formula & space group & theory & mass density [g/cm³] & E_compound − E_competing phases [meV per atom] \\
\hline
rhombohedral Ba3Tm4O9 & R3 & DFT-HSE06 & 7.87 & -8 \\